First-principles data

Formula & Symmetry & Case & Theory & Volume [Å³ per atom] \\
\hline
CSi6Sn & P3m1 & pressure: 5 GPa & GFN1-xTB (tight binding) & 18.5 \\